First-principles data

When zirconium incorporated on the titanium sublattice (13-fold site) in Ti4MnAu3 (P4/mmm, tetragonal) (25% Zr) is calculated with r2SCAN+rVV10, the density of states within about 0.4 eV of the Fermi level is 0.759 states/eV per atom, the spin polarisation near the Fermi level is 10.31 %, the net spin moment of the cell is 1.953 μB and the largest spin moment on one atom is 0.860 μB. We ran DFT (PBEsol) on a neutral vacant phosphorus site (site 2 of 3) in Al7P3As3Sb (Imm2, orthorhombic) (28-atom cell) (remark: doubtful) and found that its net spin moment of the cell is 0.246 μB and its largest spin moment on one atom is 0.018 μB. When the (0 1 0) Bi2S2Se surface (Immm, orthorhombic) (5.5 Å film) is calculated with N12-SX, the calculated smallest direct gap is 2.033 eV. We ran r2SCAN meta-GGA on the (11-20) K2PbSnAs2 surface (P3m1, trigonal) (10.5 Å film) and found that its ionization potential is 3.56 eV. When Mg4IrRh3 (R-3m, rhombohedral) is calculated with SevenNet-l3i5 (machine-learned potential), the lowest optical phonon at the zone centre (negative if imaginary) is 79.80 cm⁻¹. We ran HSE06 hybrid DFT on the (1 1 0) Fr4HfTe4 surface (I-42m, tetragonal) (10.9 Å film) and found that its electron affinity is 1.77 eV. When Y4IrSi7 (Cmcm) (far pair) is calculated with HSE03 (remark: doubtful: it includes the strain energy of another functional's geometry), the interaction energy of the pair (negative for attraction) is 0.841 eV. When the (0 1 0) Cs2SrZn2Se4 surface (C2/m, monoclinic) (8.4 Å film) is calculated with HSE06 hybrid DFT, the calculated smallest direct gap is 2.234 eV. When Ga5P4Sb (I-4, tetragonal) is calculated with DFT (PBEsol), the bulk modulus is 76 GPa. We ran DFT (PBEsol) on chlorine incorporated on the sulfur sublattice (next to 2 Cd and 2 Zn) in Mg2CdZn3S6 (Cm, monoclinic) (1 in 12) (remark: doubtful: it relaxed to a cell whose proportions differ from the given one's by over 8%) and found that its substitution energy is 1.36 eV. We ran r2SCAN meta-GGA on gallium incorporated on the tungsten sublattice (site 1 of 2) in W2MoVTe8 (Pmm2, orthorhombic) (1 in 4) and found that its density of states within about 0.4 eV of the Fermi level is 0.252 states/eV per atom, its spin polarisation near the Fermi level is -0.55 %, its net spin moment of the cell is 2.64 μB and its largest spin moment on one atom is 1.571 μB. When the (0001) surface of RuNi2Cu2 (R-3m) (10.2 Å film) is calculated with HSE06 hybrid DFT, the work function is 4.29 eV. We ran EAM (force field) on Pt3Ni2Au (P4/mmm, tetragonal) (remark: without LO-TO splitting) and found that its highest zone-center phonon is 236 cm-1. When a (0001)-oriented film of Ti6Bi2N (about 14 Å thick (on the ordered crystal's own axes), with Sc for the outermost Bi) is calculated with r2SCAN meta-GGA (remark: doubtful: the cell isn't fully relaxed), the magnetic moment is 0.37 μB/atom. We ran DFT (PBEsol) on the (100) surface of KAu3Sn3 (Pmmn) (4.7 Å film) and found that its electron affinity is 3.55 eV. When SrFeGa4 (Pmma) is calculated with HSE06 hybrid DFT, the density of states within about 0.4 eV of the Fermi level is 0.316 states/eV per atom, the spin polarisation near the Fermi level is -18.99 % and the largest spin moment on one atom is 2.701 μB.